DFT results

At the MACE-MPA-0 (machine-learned potential) level, rhombohedral Co4Cu (space group R-3m) shows a ΔH_f of 0.05 eV/atom.
At the PBEsol level, V substituting for Re (site 1 of 2) in Re3MoO12 (space group Pmmm) (1 in 6) (remark: doubtful) shows a substitution energy of -1.66 eV.
At the r²SCAN level, tetragonal Ba3Ir4Ge4 (space group I-42m) shows a density of states within about 0.4 eV of the Fermi energy of 0.508 states/eV per atom.
At the HSE06 level, a neutral argon interstitial (Ar(i)) in orthorhombic Ca3TaN3 (space group Cmcm) (supercell of 28 atoms) shows a theoretical largest energy gap near the Fermi level of 1.216 eV and a theoretical HOMO-LUMO energy gap ΔE_HL of 1.216 eV.
According to HSE06, an orthorhombic YPd2Ga(100) slab (space group Pnma) (7.3 Å slab) (remark: doubtful) has a density of states within about 0.2 eV of the Fermi energy of 0.521 states/eV per atom.
According to r²SCAN, a neutral hydrogen interstitial (H(i)) in tetragonal HfAuAg (space group I4mm) (supercell of 27 atoms) has a maximum displacement of a host atom from its unrelaxed position of 0.265 Å.
According to HSE06, an orthorhombic Zr2ZnN(100) slab (space group Cmcm) (8.1 Å slab) has a theoretical VBM–CBM gap of 0.00 eV.
At the HSE06 level, a monoclinic Fe8Al2Si(001) slab (space group C2/m) (5.3 Å slab) shows a density of states within about 0.2 eV of the Fermi energy of 0.271 states/eV per atom, a spin polarization near E_F of 26.78 % and a max. atomic spin moment m_s of 3.199 Bohr magnetons.
At the LDA level, In substituting for Po in PoSe3 (space group Im-3m) (1 in 16) (remark: doubtful: the k-mesh, or the interpolation on it, may be too coarse) shows a density of states within about 0.4 eV of the Fermi energy of 0.425 states/eV per atom.
At the r²SCAN+D3(BJ) level, monoclinic ordered Cd0.25Hg0.75O (space group Pm) shows a ΔH_f of -0.59 eV/atom.
At the LDA level, orthorhombic Ir4Ag3 (space group Fmmm) shows a theoretical VBM–CBM gap of 0.00 eV.
According to HSE06, tetragonal Ru2Co4NiPtAl8 (space group I4/mmm) has a ΔH_f of -0.69 eV/atom.
According to HSE06, orthorhombic SrSnSeTe (space group Pmm2) has a theoretical largest energy gap near the Fermi level of 0.791 eV and a theoretical HOMO-LUMO energy gap ΔE_HL of 0.791 eV.
According to MACE-MPA-0 (machine-learned potential), a monoclinic Y3Cu2Zn4(110) slab (space group C2/m) (7.9 Å slab) has a surface energy σ of 1.06 J/m^2.
At the r²SCAN+SOC level, a boron-for-carbon substitution (B(C)) in hexagonal Nb2CN (space group P6_3/mmc) (sublattice concentration 1/8) shows a substitution energy of 0.33 eV.
At the PBEsol level, a neutral indium monovacancy (V(In)) in hexagonal ordered InTa0.5Nb0.5N2 (space group P-6m2) (supercell of 32 atoms) shows a density of states within about 0.4 eV of the Fermi energy of 0.303 states/eV per atom.